Computed values

| Formula | Space group | System | Theory | Result |
|---|---|---|---|---|
| Pb2MgSnS5 | Cmc21 | 119Sn Mössbauer spectrum | r2SCAN+rVV10 | chemical isomer shift of tin relative to SnO2 or CaSnO3 1.37 mm/s; nuclear quadrupole splitting of Sn 0.85 mm/s; V_zz(Sn) -10.1 ×10²¹ V/m²; Sn-site field-gradient asymmetry parameter 0.25 |
| SnB2O3F2 | P31m | 119Sn Mössbauer spectrum | DFT (r2SCAN) | chemical isomer shift of tin relative to SnO2 or CaSnO3 4.06 mm/s; nuclear quadrupole splitting of Sn 1.44 mm/s; V_zz(Sn) -17.4 ×10²¹ V/m²; Sn-site field-gradient asymmetry parameter 0.00 |
| Sr-Ga-Sn compound Sr3Ga4Sn2 | C2/m | 119Sn Mössbauer spectrum | DFT (r2SCAN) | chemical isomer shift of tin relative to SnO2 or CaSnO3 1.80 mm/s; nuclear quadrupole splitting of Sn 0.66 mm/s; V_zz(Sn) -7.91 ×10²¹ V/m²; Sn-site field-gradient asymmetry parameter 0.03 |
| MgPt6Sn | P4/mmm | 119Sn Mössbauer spectrum | DFT (r2SCAN) | chemical isomer shift of tin relative to SnO2 or CaSnO3 1.51 mm/s; nuclear quadrupole splitting of Sn -0.13 mm/s; V_zz(Sn) 1.57 ×10²¹ V/m²; Sn-site field-gradient asymmetry parameter 0.00 |
| CuSnSeF | P4/nmm | 119Sn Mössbauer spectrum | DFT (r2SCAN) | chemical isomer shift of tin relative to SnO2 or CaSnO3 4.25 mm/s; nuclear quadrupole splitting of Sn -0.34 mm/s; V_zz(Sn) 4.07 ×10²¹ V/m²; Sn-site field-gradient asymmetry parameter 0.00 |
| Ca7SnGe2N2 | Cmmm | 119Sn Mössbauer spectrum | DFT (r2SCAN) | chemical isomer shift of tin relative to SnO2 or CaSnO3 1.70 mm/s; nuclear quadrupole splitting of Sn 0.21 mm/s; V_zz(Sn) -2.52 ×10²¹ V/m²; Sn-site field-gradient asymmetry parameter 0.33 |
| Ca-Ga-Sn compound CaGaSn | P3m1 | 119Sn Mössbauer spectrum | DFT (r2SCAN) | chemical isomer shift of tin relative to SnO2 or CaSnO3 1.91 mm/s; nuclear quadrupole splitting of Sn -0.07 mm/s; V_zz(Sn) 0.82 ×10²¹ V/m²; Sn-site field-gradient asymmetry parameter 0.00 |
| VSnSb (vanadium tin antimonide) | Fmmm | 119Sn Mössbauer spectrum | DFT (r2SCAN) | chemical isomer shift of tin relative to SnO2 or CaSnO3 2.20 mm/s; nuclear quadrupole splitting of Sn 1.15 mm/s; V_zz(Sn) -13.0 ×10²¹ V/m²; Sn-site field-gradient asymmetry parameter 0.65 |
| NaSn(AsO4)(CO3) | P21 | 119Sn Mössbauer spectrum | DFT (r2SCAN) | chemical isomer shift of tin relative to SnO2 or CaSnO3 0.02 mm/s; nuclear quadrupole splitting of Sn 0.44 mm/s; V_zz(Sn) -4.92 ×10²¹ V/m²; Sn-site field-gradient asymmetry parameter 0.74 |
| Y-Pd-Sn compound YPd4Sn | Pbam | 119Sn Mössbauer spectrum | DFT (r2SCAN) | chemical isomer shift of tin relative to SnO2 or CaSnO3 1.52 mm/s; nuclear quadrupole splitting of Sn -1.39 mm/s; V_zz(Sn) 15.3 ×10²¹ V/m²; Sn-site field-gradient asymmetry parameter 0.80 |
| K4Mg2PbSn | Amm2 | 119Sn Mössbauer spectrum | DFT (r2SCAN) | chemical isomer shift of tin relative to SnO2 or CaSnO3 2.07 mm/s; nuclear quadrupole splitting of Sn -0.20 mm/s; V_zz(Sn) 2.24 ×10²¹ V/m²; Sn-site field-gradient asymmetry parameter 0.64 |
| Ba4SnAs4 (barium tin arsenide) | P42/nmc | 119Sn Mössbauer spectrum | r2SCAN+rVV10 | chemical isomer shift of tin relative to SnO2 or CaSnO3 1.73 mm/s; nuclear quadrupole splitting of Sn -0.01 mm/s; V_zz(Sn) 0.101 ×10²¹ V/m²; Sn-site field-gradient asymmetry parameter 0.00 |
| Ti6IrSn | Pm-3 | 119Sn Mössbauer spectrum | DFT (r2SCAN) | chemical isomer shift of tin relative to SnO2 or CaSnO3 1.59 mm/s; nuclear quadrupole splitting of Sn -0.01 mm/s; V_zz(Sn) 0.061 ×10²¹ V/m²; Sn-site field-gradient asymmetry parameter 0.00 |
| pyrochlore La2Sn2O7 | - | 119Sn Mössbauer spectrum | DFT (r2SCAN) | chemical isomer shift of tin relative to SnO2 or CaSnO3 0.13 mm/s; nuclear quadrupole splitting of Sn -0.45 mm/s; V_zz(Sn) 5.39 ×10²¹ V/m²; Sn-site field-gradient asymmetry parameter 0.00 |
| AgAlSnS4 | I-4 | 119Sn Mössbauer spectrum | DFT (r2SCAN) | chemical isomer shift of tin relative to SnO2 or CaSnO3 1.38 mm/s; nuclear quadrupole splitting of Sn 0.10 mm/s; V_zz(Sn) -1.23 ×10²¹ V/m²; Sn-site field-gradient asymmetry parameter 0.00 |
| Sr2PdSnO6 (strontium palladium tin oxide) | P21/c | 119Sn Mössbauer spectrum | DFT (r2SCAN) | chemical isomer shift of tin relative to SnO2 or CaSnO3 0.17 mm/s; nuclear quadrupole splitting of Sn -0.06 mm/s; V_zz(Sn) 0.61 ×10²¹ V/m²; Sn-site field-gradient asymmetry parameter 0.80 |
| Cs2CaSnBr6 (cesium calcium tin bromide) | Fm-3m | 119Sn Mössbauer spectrum | r2SCAN+rVV10 | chemical isomer shift of tin relative to SnO2 or CaSnO3 4.28 mm/s; nuclear quadrupole splitting of Sn 0.00 mm/s |
| Ag3SnTe4 (silver tin telluride) | I-42m | 119Sn Mössbauer spectrum | r2SCAN+rVV10 | chemical isomer shift of tin relative to SnO2 or CaSnO3 1.99 mm/s; nuclear quadrupole splitting of Sn 0.02 mm/s; V_zz(Sn) -0.22 ×10²¹ V/m²; Sn-site field-gradient asymmetry parameter 0.00 |
| Mg4Rh2SnSi (magnesium rhodium tin silicide) | P-6m2 | 119Sn Mössbauer spectrum | DFT (r2SCAN) | chemical isomer shift of tin relative to SnO2 or CaSnO3 1.71 mm/s; nuclear quadrupole splitting of Sn -2.39 mm/s; V_zz(Sn) 28.8 ×10²¹ V/m²; Sn-site field-gradient asymmetry parameter 0.00 |
| InSnP14 (indium tin phosphide) | Pnma | 119Sn Mössbauer spectrum | DFT (r2SCAN) | chemical isomer shift of tin relative to SnO2 or CaSnO3 3.30 mm/s; nuclear quadrupole splitting of Sn 1.55 mm/s; V_zz(Sn) -18.6 ×10²¹ V/m²; Sn-site field-gradient asymmetry parameter 0.17 |
| Ti-Pd-Sn compound Ti6Pd5Sn | Immm | 119Sn Mössbauer spectrum | DFT (r2SCAN) | chemical isomer shift of tin relative to SnO2 or CaSnO3 1.56 mm/s; nuclear quadrupole splitting of Sn 1.05 mm/s; V_zz(Sn) -12.6 ×10²¹ V/m²; Sn-site field-gradient asymmetry parameter 0.01 |
| PdIn3Sn | C2/m | 119Sn Mössbauer spectrum | DFT (r2SCAN) | chemical isomer shift of tin relative to SnO2 or CaSnO3 2.49 mm/s; nuclear quadrupole splitting of Sn 0.41 mm/s; V_zz(Sn) -4.51 ×10²¹ V/m²; Sn-site field-gradient asymmetry parameter 0.77 |
| Ag2SnSe3 (silver tin selenide) | Cmc21 | 119Sn Mössbauer spectrum | r2SCAN+rVV10 | chemical isomer shift of tin relative to SnO2 or CaSnO3 1.76 mm/s; nuclear quadrupole splitting of Sn 1.08 mm/s; V_zz(Sn) -12.2 ×10²¹ V/m²; Sn-site field-gradient asymmetry parameter 0.63 |
| C5H22B11NSn | P-1 | 119Sn Mössbauer spectrum | r2SCAN+rVV10 | chemical isomer shift of tin relative to SnO2 or CaSnO3 1.35 mm/s; nuclear quadrupole splitting of Sn 1.44 mm/s; V_zz(Sn) -17.3 ×10²¹ V/m²; Sn-site field-gradient asymmetry parameter 0.05 |